DFT results

## 4Hc-tantalum diselenide, C-for-Se substitution (C_Se) (site 1 of 4), 1/24 substitution
rev-vdW-DF2 results
density of states within about 0.4 eV of the Fermi energy: 0.599 states/eV per atom

## Y3FeAl3Sn2 (#189)
HSE results
remark: doubtful: it includes the strain energy of another functional's geometry
E_form: -0.51 eV/atom

## Ni5AlIn2 (#65)
SCAN+rVV10 results
density of states within about 0.4 eV of the Fermi energy: 0.548 states/eV per atom

## Ba2TiNbO6 (#225), neutral Ba self-interstitial (Ba_i), 30-atom host supercell
HSE results
density of states within about 0.4 eV of the Fermi energy: 0.203 states/eV per atom

## SiTe (R-3m)
r2SCAN+rVV10 results
density of states within about 0.2 eV of the Fermi energy: 0.100 states/eV per atom

## HfPdAs(10-10) slab (#189), slab thickness = 17.2 Å
GGA-PBEsol results
surface energy γ: 1.76 J/m^2

## TaW3Se6Te2 (P3m1), P substituting for Se (site 6 of 6), 1 in 18
MS0 results
density of states within about 0.4 eV of the Fermi energy: 0.331 states/eV per atom

## YPtGa4 (#11), neutral Y-on-Ga antisite defect (Y_Ga) (5-fold site), 24-atom host supercell
r2SCAN+SOC results
density of states within about 0.4 eV of the Fermi energy: 0.291 states/eV per atom

## TaAlN2 (P3m1)
r²SCAN results
frequency of the lowest Γ-point optical mode (negative values denote imaginary frequencies): 155.9 cm-1

## MnPt3Cu(001) slab (#63), slab thickness = 3.9 Å
HSE12s results
remark: not the ground state
net magnetic moment μ: 1.10 μB per atom

## SrCa2O3(10-10) slab (#164), slab thickness = 12.0 Å
LDA results
electron affinity: 2.65 eV

## Au3In4Bi3(11-20) slab (#156), slab thickness = 4.4 Å
HSE results
remark: doubtful
calculated direct gap Eg,dir: 0.424 eV

## ordered Ba0.5Ca0.5HfO3 (#44), N-for-O substitution (N_O) (site 2 of 3), 1/18 substitution
r²SCAN results
cell parameter a: 5.811 Å
unit cell dimension b: 8.206 Å
c: 5.797 Å
mean dopant–neighbour distance over the 2 closest atoms: 2.135 Å
relative change in mean atomic volume: 0.574 %

## Au4Ag4Sn (I4/mmm), (110) surface, 12.6 Å film
GGA-PBEsol results
calculated bandgap: 0.00 eV

## HfCoSi2(100) slab (#63), slab thickness = 9.3 Å
r²SCAN results
density of states within about 0.2 eV of the Fermi energy: 0.494 states/eV per atom

## GaAl3As3Bi (#160)
HSE results
GH: 39.07 GPa
Hill Young's modulus EH: 97.73 GPa
elastic modulus C11: 123.6 GPa
elastic modulus C12: 39.27 GPa
elastic modulus C13: 32.82 GPa
elastic modulus C33: 131.3 GPa

## AgSb2Te4 (#166)
r2SCAN+D3(BJ) results
E_form: -0.11 eV/atom

## MoNi5 (#216)
r²SCAN results
density of states within about 0.4 eV of the Fermi energy: 0.943 states/eV per atom

## ordered W0.5Mo0.5S0.5Se1.5 (#26), freestanding sheet, 3 monolayers
r2SCAN+D3(BJ) results
remark: doubtful
ionization energy: 5.56 eV

## SrMgPdGe2 (#119)
MACE-MPA-0 (machine-learned potential) results
frequency of the lowest Γ-point optical mode (negative values denote imaginary frequencies): 64.10 cm-1

## IrCo (#166)
PET-OMat-S (machine-learned potential) results
V/N: 13.0 Å³ per atom

## VFePt2(001) slab (#59), slab thickness = 9.4 Å
GGA-PBEsol results
remark: doubtful
calculated bandgap: 0.00 eV

## Ta3WC3(11-20) slab (#160), slab thickness = 6.1 Å
HSE results
E_vac − EF: 4.04 eV

## AgTaF6 (P42/mcm), Zr substituting for Ta, 1 in 4
r²SCAN results
total magnetic moment per cell: 1 μB
max. atomic spin moment ms: 0.217 μB

## vanadium disilicide (#70)
WC results
remark: doubtful: the cell's symmetry or starting geometry may have kept it from a lower structure
density of states within about 0.4 eV of the Fermi energy: 0.509 states/eV per atom

## HfSe3 (P21/m), Nb substituting for Se (site 1 of 3), 1 in 24
OFR2 results
remark: doubtful: it includes the strain energy of another functional's geometry
substitution energy E_sub: -0.34 eV

## FeB4 (Pnnm), Ni substituting for Fe, 1 in 8
r2SCAN+rVV10 results
substitution energy E_sub: 1.11 eV

## TaCo6Ge6(10-11) slab (#191), slab thickness = 11.2 Å
HISS results
E_vac − EF: 5.11 eV

## Ba2MgSO6(110) slab (#225), slab thickness = 5.5 Å
GGA-PBEsol results
surface energy γ: 1.04 J/m^2

## ordered LaPtSb0.5P0.5 (#156), neutral vacant Sb site (Va_Sb), 24-atom host supercell
GGA-PBEsol results
density of states within about 0.4 eV of the Fermi energy: 0.458 states/eV per atom

## Bi3InSe6 (#8), Hf-for-Bi substitution (Hf_Bi) (site 1 of 3), 1/9 substitution
r2SCAN+D3(BJ) results
max. atomic spin moment ms: 0.107 μB

## TiPd4(001) slab (#87), slab thickness = 5.8 Å
HSE results
E_vac − EF: 4.30 eV